K3NbSe2Te2 (space group Fmm2)
functional: optB88-vdW
computed smallest valence-to-conduction band gap at the same k-point: 1.225 eV

LuScCu2O2Se2 (space group P4mm), -3% axial strain in the [110] direction
functional: DFT (r2SCAN)
avg. transverse strain εT: 0.948 %

Mn2Au4Pd3 (space group C2/m), at the lattice parameters of Mn2Au4Cu3
functional: DFT (PBEsol)
net magnetic moment μ: 0.93 μ_B/atom

Sr2HfZrF12 (space group C222)
functional: PBE0-1/3
computed smallest valence-to-conduction band gap at the same k-point: 10.70 eV

CdMoF6 (space group R-3), biaxially strained by +1.6% in the (0001) plane
functional: WC
net magnetic moment μ: 0.25 μ_B/atom

AgIn5 (space group P4/mmm)
functional: DFT (PBEsol)
bulk modulus B0: 50 GPa

Ni2Ag2Cu3Al3 (space group Cm), at 6 GPa
functional: DFT-LDA
mean density of states in a window of roughly ±0.2 eV centred on EF: 0.376 states/eV per atom

Ca2Ni4AgP3 (space group P-4m2)
functional: DFT (PBEsol)
C44: 36.09 GPa
Poisson's ratio (Voigt–Reuss–Hill average): 0.365
longitudinal sound velocity vl (polycrystalline): 5.568 km/s
polycrystalline transverse sound velocity: 2.566 km/s
Debye temperature (elastic): 351.2 K

C2H6S2 (space group P2_12_12_1)
functional: PBEsol+D3
computed Eg: 3.92 eV

BeGa2Te4 (space group I-4), biaxially strained by -1% in the (001) plane
functional: RS-DDH
computed Eg: 1.43 eV

LaGdGeN2O2 (space group P3m1)
functional: MACE-MPA-0 (machine-learned potential)
bulk modulus B0: 108 GPa

AuZnAs (space group P-43m)
functional: hybrid DFT (HSE06)
remark: doubtful: it includes the strain energy of another functional's geometry
formation enthalpy: 0.03 eV atom⁻¹

AsSe (space group P6_3/mmc), at 4.5 GPa
functional: HSE06+D3(BJ)
computed Eg: 0.00 eV
measured: AsSe (amorphous) at ambient pressure: optical gap = 1.55 eV (298 K, photon energy where absorption coefficient is about 8 cm-1, optical transmission)

ordered RuSi0.75Ge0.25 (space group R3), -1.2% axial strain in the [1-100] direction
functional: r2SCANh
computed Eg: 0.57 eV

Li2MgSnTe4 (space group I-4)
functional: BEEF-vdW
computed Eg: 1.14 eV

CaFeOTe (space group P2_1/m), biaxially strained by -2% in the (001) plane
functional: DFT (r2SCAN)
net magnetic moment μ: 0.00 μ_B/atom

C8H4Cl2N2 (space group C2/c)
functional: HSE06+D3(BJ)
electron band mass: 3.36 mₑ

ReTe2Cl12 (space group P-1), +2.4% uniaxial strain along [001], other dimensions held
functional: rev-vdW-DF2
computed Eg: 0.59 eV

YFeIrSi2 (space group I-4m2), biaxially strained by -2% in the (001) plane
functional: HISS+SOC
volume: 15.0 A^3/atom

Ag3AuIn8 (space group I4/m)
functional: DFT (r2SCAN)
volume: 22.5 A^3/atom

Na2BaBe2F8 (space group R-3m)
functional: SG4
remark: doubtful
hole effective mass (harmonic mean over directions): 8.134 mₑ

Ti2NiCd5 (space group I4/mmm)
functional: DFT (PBEsol)
minimum optical phonon frequency ω_min at the Γ point (imaginary modes negative): 83.53 cm^-1

CrCoF6 (space group R-3)
functional: CHGNet 0.3.0 (machine-learned potential)
volume: 12.6 A^3/atom

Ge3SSe3Te2 (space group P3m1)
functional: r2SCAN+D3(BJ)
density: 5.728 g cm⁻³
mean nearest-neighbour distance: 2.593 Å
a-axis lattice constant: 3.611 Å
lattice constant c: 19.06 Å
average Ge-site bond length (6 nearest neighbors): 2.627 Å